DFT results

TaHfW3 [I4mm] | DFT-PBEsol | electronic density of states near the Fermi level (within about 0.2 eV): 0.837 states/eV per atom | arithmetic mean of the Voigt and Reuss shear moduli: 87.73 GPa | polycrystalline Young's modulus (Hill): 233.7 GPa | C11: 373.2 GPa | C12: 171.0 GPa | C13: 164.8 GPa